Computed values

We ran r2SCAN on r2SCAN+rVV10 geometries on a C atom (in a molecule with no bond to the surface; bonded to H and 2 C) of intact adsorbed 2,2,6,6-tetramethyl-3,5-heptanedione (enol) on trimethylsilylated α-cristobalite SiO2(101) (2.4 OSiMe3/nm², 2.4 OH/nm²) (0.61 nm⁻² coverage) (remark: one of several forms of this termination) and found that its initial-state Bader charge of C (no core hole) is -0.07 e, its final-state partial charge on C from Bader analysis, including the charge of the core hole is -1.27 e and its increase in the adsorbate's Bader electron population with the core hole (an overestimate of the charge transfer) is 0.06.